Simulation summary

| formula | case | functional | remark | CBM depth below vacuum [eV] |
|---|---|---|---|---|
| Sb3AsS6 | V_As⁰ defect in a sheet, 40-site supercell | HISS | doubtful | 5.47 |